DFT results

DFT-PBEsol run on LaAuS2 (Pmma) finished: formation energy = -1.32 eV per atom
PBEsol+D3(BJ) run on PbO2 (Pnma), (100) surface, 12.2 Å film finished: work function = 6.91 eV
DFT-r2SCAN run on IrP2 (P2_1/c), Sb_P (site 2 of 2), 6.25% Sb finished: lattice constant a = 5.833 Å, lattice constant b = 5.862 Å, lattice constant c = 5.923 Å, mean distance from the doped site to its 4 nearest neighbours = 2.512 Å, change in volume per atom = 2.886 %
r2SCAN+rVV10 run on Sc2N (R-3m), neutral N vacancy (site 2 of 2), 24-atom cell finished: density of states within about 0.4 eV of the Fermi level = 0.859 states/eV per atom